DFT results

unsupported 8-cation-layer (101) slab cleaved from ferroelectric o-HfO2 (Pca21), polar axis c, with 1 × (O²⁻ added on the positive face and O²⁻ taken off on the negative face) per 36 Å² cell / r2SCAN+rVV10 (remark: not checked against measurements) / avg. O bond length (O CN = 2, negative polar face): 2.05 Å / mean net atomic charge from Bader analysis for oxygen bonded to 2 cations on the face at the negative end of the polarisation: -1.33 e / avg. O bond length (O CN = 3, negative polar face): 2.12 Å / mean net atomic charge from Bader analysis for oxygen bonded to 3 cations on the face at the negative end of the polarisation: -1.31 e